Simulation summary

transition-state theory on PBEsol gives a single W adatom at an A step (with a square microfacet) of Ru(0001) (remark: the same calculation in r2SCAN+rVV10 missed its lab check on barriers; the adatom is metastable, as it's lower once it enters or rearranges the surface) an interlayer mass-transport rate per path, hopping mechanism, downward, at 25 °C of 5.3e-12 s⁻¹, an interlayer mass-transport rate per path, hopping mechanism, downward, at 100 °C of 3e-07 s⁻¹, an interlayer mass-transport rate per path, hopping mechanism, downward, at 250 °C of 0.081 s⁻¹ and an interlayer mass-transport rate per path, hopping mechanism, downward, at 400 °C of 82 s⁻¹.